Calculated properties

## V<sub>2</sub>CSn MAX phase
SCAN results
remark: doubtful: it includes the strain energy of another functional's geometry
E<sub>f</sub>: -0.4 eV atom⁻¹

## tetragonal LaTi<sub>2</sub>Si<sub>2</sub>N in I4/mmm, #139, keeping the LaRu<sub>2</sub>Si<sub>2</sub>N lattice
PBEsol+DMFT results
calculated E<sub>gap</sub>: 0.0 eV

## hexagonal KLaO<sub>2</sub> in P6<sub>3</sub>/mmc, #194
PBE0 results
remark: without LO-TO splitting
top zone-centre optical mode: 451 cm^-1

## triclinic Ca<sub>6</sub>AlGa<sub>3</sub>As<sub>8</sub> in P1, #1
DFT-PBEsol results
bulk modulus B: 52 GPa

## rhombohedral GaAlB<sub>2</sub>N<sub>4</sub> in R3m, #160, biaxially strained by +2% in the (0001) plane
PET-MAD-S 1.6 (machine-learned potential) results
V/N: 9 Å^3/atom

## ScRhAu2 in P4/mmm
MS2 results
average DOS within approximately ±0.2 eV of the Fermi level: 0.161 states/eV per atom

## tetragonal GeSe<sub>2</sub> in I-42d, #122, biaxially strained by +3% in the (110) plane
r2SCAN+D3(BJ)-ATM results
calculated E<sub>gap</sub>: 2.1 eV
experimental value: unstrained GeSe2 (amorphous): optical gap 2.18 eV (298 K, Tauc gap)

## hexagonal RbBeP in P-6m2, #187
mTASK results
m<sub>e</sub>*: 0.47 m_0